Crystal & Symmetry & Case & Method & Remark & Result \\
\hline
rutile stannic oxide & P4$_{2}$/mnm & Au replacing Sn, ground-state configuration in each charge state & DFT-HSE06 & the spin is unsure; the supercell may bias an open shell's anisotropy; a doubtful electronic state; it may have changed its form; not checked against measurements & thermodynamic transition level ε(0/-1) relative to the valence band maximum under +2% biaxial strain in the (001) plane 2.505 eV \\
hexagonal lanthanum(III) oxide & - & complex of F replacing O and Zr replacing La, ground-state configuration in each charge state & DFT-HSE06 & the supercell may bias an open shell's anisotropy; a charge isn't stable at this strain; not checked against measurements & thermodynamic transition level ε(+2/+1) relative to the valence band maximum under +2% biaxial strain in the (001) plane 4.491 eV \\